DFT results

HSE06 predicts that H_i (q = 0) in NaHS [No. 11] (supercell of 36 atoms) has a calculated widest gap near the Fermi level of 1.917 eV, a calculated gap between filled and empty levels of 1.483 eV, a net spin moment of the cell of 1 μB and a largest spin moment on one atom of 0.312 μB.
r2SCAN+D3(BJ) gives the (0001) surface of B6P [R-3m] (7.9 Å film) a calculated smallest direct gap of 1.522 eV.
Experimentally, GeO2 (P3221) has a band gap of 6.6 eV (hexagonal, quartz type). LDA gives α-quartz GeO2 [No. 154] a calculated band gap of 3.07 eV.
Experimentally, CuSbS2 (Pnma) has an ionisation energy of 4.98 eV (thermally treated, after in vacuo surface cleaning, residual Na and oxide, XPS). PBE predicts that chalcostibite CuSbS2(010) surface (film thickness 7.7 Å) has an ionization energy of 5.07 eV.
PBE gives PbSnSSe(11-20) surface [No. 160] (film thickness 8.4 Å) (remark: doubtful: it includes the strain energy of another functional's geometry) a surface energy of 0.17 J/m2.
PBEsol gives Al_Sn in ScSnSe2I [No. 119] (1-in-5 replacement) (remark: doubtful) a net spin moment of the cell of 0.476 μB and a largest spin moment on one atom of 0.053 μB.
LDA gives the (10-10) surface of HgS [P63mc] (3.6 Å film) (remark: doubtful: it includes the strain energy of another functional's geometry) a surface energy of 0.45 J/m2.
PBEsol predicts that Zn_Ni (site 3 of 3) in PdNi3Si4 [No. 6] (8.33% Zn-doped) has a density of states within about 0.4 eV of the Fermi level of 0.308 states/eV per atom.
PBE gives Mg2TiGeO6 [No. 146] a lattice constant a of 5.065 Å and a lattice constant c of 13.94 Å.
MACE-MPA-0 (machine-learned potential) gives TiNbCoRu [Imma] a formation energy of -0.32 eV/atom.
PBEsol predicts that TaNbTiVO8 [No. 8] has a net magnetic moment of 0.21 μB/atom.
revPBE predicts that Nb2C [No. 164] has a density of states within about 0.2 eV of the Fermi level of 0.455 states/eV per atom and a mean Fermi velocity of 3.006 10⁵ m/s.
PET-OMAD-S (machine-learned potential) predicts that FeB-type ZrSi(010) surface (film thickness 3.8 Å) has a surface energy of 2.03 J/m2.
PBEsol predicts that TaNb2VC3 [No. 160] has a density of states within about 0.4 eV of the Fermi level of 0.434 states/eV per atom.
PET-MAD-S 1.6+D3(BJ) (machine-learned potential) gives Se_S (q = 0) (site 4 of 7) in HfSn3S7Se [No. 156] (36-atom host supercell, chemical potentials taken from the elemental phases) a formation energy of 0.28 eV.
PBE gives ZrSn2GeO8 [No. 82] (remark: doubtful: it includes the strain energy of another functional's geometry) an energy of mixing from Zr3GeO8 and Sn3GeO8 in the I-42m structure of 3.336 meV/atom.